DFT results

Q: What does ωB97M-V//ωB97X-D3(BJ) give for the gas-phase dissociative electron attachment e⁻ + IrMeF → IrF + CH3⁻ (remark: not checked against measurements; includes a large, rough spin-orbit shift; a ground state's spin is unsure)?
A: The thermodynamic threshold energy at 0 K is 2.70 eV.

Q: What does r2SCAN give for sphalerite-type GaN with Zn and Si occupying 12.5% and 12.5% of the cation sublattice, respectively (fully relaxed, single Ga₃₆Zn₆Si₆N₄₈ SQS) (remark: not checked against measurements)?
A: The a lattice parameter is 4.465 Å.

Q: What does scalar-relativistic MP2 give for an isolated system of one neutral silicon atom and one neutral titanium atom (spin treatment: unrestricted, state: lowest found) (remark: unlike r2SCAN's)?
A: The 2M_S at R = 0.3 Å is 4, the 2M_S at R = 0.8 Å is 6, the 2M_S at R = 1.2 Å is 0.00, the 2M_S at R = 1.3 Å is 0.00 and the 2M_S at R = 2 Å is 0.00.

Q: What does rev-vdW-DF2 give for Y substitutional at the Mo site of freestanding single-layer 2H-MoTe₂ (remark: such values missed their lab check)?
A: The double acceptor level (-2/-1) above E_v is 1.11 eV, the double acceptor level (-2/-1) below E_c is 0.00 eV and the Fermi-level position of the -1/-2 charge-state transition, with the vacuum level as zero is -3.97 eV.